Calculated properties

* trigonal AgYSe₂ in No. 164: hybrid DFT (HSE06) calculated direct band gap 2.33 eV
* rhombohedral CsSbF₆ in No. 166: PBE0 calculated direct band gap 8.76 eV, ρ 3.66 g/cc, formation energy ΔEcp relative to the most competing phases 18 meV/atom